Calculated properties

Within r²SCAN+U, orthorhombic LaCr₂CmO₆ (Pmc2₁, No. 26) is found to have a nearest neighbours (Cr–O) of 1.97 Å, a nearest neighbours (Cm–O) of 2.35 Å and a nearest neighbours (La–O) of 2.40 Å.
tetragonal PdIrY₂C (P4/mmm, No. 123) was studied in r²SCAN, where its states at the Fermi level equals 0.37 per eV per atom.